Computed values

| crystal | case | functional | remark | log10(R_Ru(0001)/R_HfO2) for uptake at 150 °C | log10(R_Ru(0001)/R_HfO2) for uptake at 250 °C | log10(R_Ru(0001)/R_HfO2) for uptake at 350 °C |
|---|---|---|---|---|---|---|
| clean (0001) surface of ruthenium in comparison with amorphous HfO2 bearing 6.7 OH per square nanometer | initial uptake of (cyclopentadienyl)tris(dimethylamido)hafnium after the inhibitor trimethylamine (100 Pa; a layer with a one-molecule gap in each cell wherever it stays), 10 Pa precursor partial pressure | transition-state theory on rev-vdW-DF2//r2SCAN+rVV10 (no better than guessing on published processes) | this method missed its lab check on sticking probabilities; first steps on ideal surfaces, not a film's selectivity; one patch of a glass that a learned potential made; this approach missed its lab check on selectivity; uptake on Ru(0001) may be too high | -5.7 | -6.7 | -7.0 |